Calculated properties

3C-SiC [F-43m], Au on Si's site, 3C polytype, charge +2, spin 1/2, about C3v symmetry, nucleus: Si with 4 C at 1.87 to 1.88 Å, 1.88 Å from the atom with the most spin, mean of 3 alike
functional: r²SCAN on HSE06 geometries
remark: the isotropic part lacks core polarization
A_iso(²⁹Si): 19.2 MHz
b(²⁹Si) (A∥ = a + 2b): 0.34 MHz

diamond cubic silicon, In on a lattice site next to C on a lattice site (InSi–CSi), charge 0, spin 1/2, about Cs symmetry, nucleus: Si with 4 Si at 2.34 to 2.36 Å, 3.77 Å from the atom with the most spin, mean of 2 alike
functional: DD-PBE0 on HSE06 geometries
remark: the cell is far too small for this state; the isotropic part lacks core polarization
A_iso(²⁹Si): -1.98 MHz
b(²⁹Si) (A∥ = a + 2b): -2.12 MHz

β-silicon nitride [P6₃/m, #176], Pd-for-Si substitution (PdSi), charge 0, spin 1, about C1 symmetry, nucleus: Si with 4 N at 1.71 to 1.75 Å, 2.89 Å from the atom with the most spin
functional: r²SCAN on HSE06 geometries
remark: the ground state is unsure; the isotropic part lacks core polarization
A_iso(²⁹Si): 6.39 MHz
b(²⁹Si) (A∥ = a + 2b): -0.48 MHz